DFT results

At the r2SCAN level, TlBa₂TeO₆ (space group #12) shows an average volume per atom of 15.8 Å³ per atom.

At the r²SCAN, of the electrons alone, at long wavelengths level, zirconium titanate (space group #13) shows a refraction index of 2.380 and a birefringence of 0.165. Measurements on ZrTiO4 (Pbcn) find a refractive index of 2.2 (film, at 500 nm).

At the r2SCAN level, CaGa₂Ge₂ (space group #164) shows an average volume per atom of 21.6 Å³ per atom.

At the r²SCAN+rVV10 level, SrPb₂Bi₂ (space group #166) shows a calculated energy gap of 0.00 eV.

At the r2SCAN level, Ni₅Be₃Si₄ (space group #166) shows a net magnetic moment μ of 0.00 μ_B/atom.

At the r2SCAN level, Hf₃InC (space group #221) shows a net magnetic moment μ of 0.00 μ_B/atom.

According to r2SCAN, Zr₃Te (space group #82) has a net magnetic moment μ of 0.00 μ_B/atom.

At the r2SCAN level, Pb2CuIn3Se7 (space group Cm) (remark: without LO-TO splitting) shows an ω_max(Γ) of 211 cm^-1.